Simulation summary

We ran PET-OMat-S (machine-learned potential) on IrMoV2 (Fm-3m, No. 225) and found that its volume is 14.1 Å³/atom.

When ZnTi2Ge3 (Amm2, No. 38) (+1% biaxial strain in the (100) plane) is calculated with DFT (r2SCAN), the maximum first-shell Ti–neighbour separation r_max is 3.257 Å and the relative change in the (100) interplanar spacing is -0.691 %.